Calculated properties

Ca2AgAuAs2 (P-6m2), (11-20) surface, 6.6 Å film
functional: PBEsol
work function φ: 4.31 eV

TaCrGe, (10-10) film, about 12 Å thick (on the ordered crystal's own axes), with W for the outermost Ta
functional: HISS
remark: doubtful
work function φ: 4.62 eV